DFT results

strained cells' stresses (r²SCAN+rVV10) gives ZnCd2S3 (Cc, No. 9) a longitudinal modulus used as AMSET input of 96 GPa. strained cells' stresses (r²SCAN+rVV10) gives InZnAsSe (Pmn2_1, No. 31) (temperature: 600, bands: hse06, carriers: holes, doping: 19) a longitudinal modulus used as AMSET input of 99 GPa. strained cells' stresses (r²SCAN+rVV10) predicts that MgHgSe2 (I-42d) (temperature: 300, bands: hse06, carriers: holes, doping: 19) has a longitudinal modulus used as AMSET input of 71 GPa. strained cells' stresses (r²SCAN+rVV10) gives BiIrS (P213) a longitudinal modulus used as AMSET input of 255 GPa. strained cells' stresses (r²SCAN+rVV10) predicts that ordered In0.875Al0.125As (F-43m, No. 216) has a longitudinal modulus used as AMSET input of 102 GPa. strained cells' stresses (r²SCAN) predicts that AlKH2 (Cmcm, No. 63) has a longitudinal modulus used as AMSET input of 36 GPa. strained cells' stresses (r²SCAN+rVV10) predicts that ZnBa2Se3 (Pnma, No. 62) has a longitudinal modulus used as AMSET input of 74 GPa. strained cells' stresses (r²SCAN+rVV10) predicts that BeZnSe2 (I-42d, No. 122) has a longitudinal modulus used as AMSET input of 130 GPa. strained cells' stresses (r²SCAN) gives MgZn2Se3 (Cmc21) (temperature: 900, bands: hse06, carriers: electrons, doping: 19) a longitudinal modulus used as AMSET input of 91 GPa. strained cells' stresses (r²SCAN) predicts that SnInCuS4 (Imma, No. 74) has a longitudinal modulus used as AMSET input of 126 GPa. strained cells' stresses (r²SCAN) predicts that ordered Mg0.5Hg0.5Te (I-42d, No. 122) (temperature: 900, bands: hse06, carriers: electrons, doping: 19) has a longitudinal modulus used as AMSET input of 57 GPa. strained cells' stresses (r²SCAN+rVV10) gives Bi2TeS2 (R-3m, No. 166) a longitudinal modulus used as AMSET input of 60 GPa. strained cells' stresses (r²SCAN+rVV10) gives TiSr4N4 (P-1, No. 2) a longitudinal modulus used as AMSET input of 128 GPa. strained cells' stresses (r²SCAN+rVV10) gives TlCsTe5 (Cmcm, No. 63) a longitudinal modulus used as AMSET input of 29 GPa. strained cells' stresses (r²SCAN+rVV10) predicts that zinc-blende beryllium polonide has a longitudinal modulus used as AMSET input of 99 GPa. strained cells' stresses (r²SCAN) gives Ag2CdSiTeS3 (Cm) a longitudinal modulus used as AMSET input of 75 GPa. r²SCAN predicts that MgSb2 (I4_122, No. 98) (temperature: 600, carriers: electrons, doping: 19) has a longitudinal modulus used as AMSET input of 52 GPa. strained cells' stresses (r²SCAN) predicts that BeZnTe2 (P-4m2, No. 115) has a longitudinal modulus used as AMSET input of 97 GPa. strained cells' stresses (r²SCAN) predicts that CuBe2GaSe4 (I-42m) has a longitudinal modulus used as AMSET input of 132 GPa. strained cells' stresses (r²SCAN) predicts that Zn5Se4S (I-4) (temperature: 900, bands: hse06, carriers: holes, doping: 19) has a longitudinal modulus used as AMSET input of 109 GPa. r²SCAN gives chalcopyrite ZnSiAs2 (I-42d) (temperature: 300, carriers: electrons, doping: 19) a longitudinal modulus used as AMSET input of 142 GPa. strained cells' stresses (r²SCAN+rVV10) predicts that Sc2SrS4 (Pnma, No. 62) has a longitudinal modulus used as AMSET input of 137 GPa. strained cells' stresses (r²SCAN) gives In2Ba3O6 (I4/mmm, No. 139) a longitudinal modulus used as AMSET input of 156 GPa. strained cells' stresses (r²SCAN+rVV10) predicts that spinel Sc2CdSe4 has a longitudinal modulus used as AMSET input of 95 GPa.